Calculations on a Ga atom (bonded to 4 O; 3.61 Å from the defect) at interstitial H (charge -1; as a hydroxyl; nearest metals Zn at 2.4 Å, Zn at 2.5 Å, Zn at 2.6 Å, In at 3.3 Å and Ga at 3.4 Å) in low-density a-InGaZnO4 model with ρ = 5.53 g·cm⁻³ with DFT (r2SCAN) (remark: not checked against measurements; a learned potential made the glass; it may ionize in a larger cell; metals trap two of the electrons, and in HSE06 such forms are almost never as stable as charge +1; includes a lasting rearrangement of the glass; without the cell's charged background, about 0.2 eV higher per unit of positive charge; with the core hole its sign may differ) yield an initial-state Ga 1s binding energy relative to the average for gallium in the defect-free film of 0.04 eV and a Ga 1s binding energy shift in the initial-state approximation, relative to the same atom without the defect of 0.03 eV.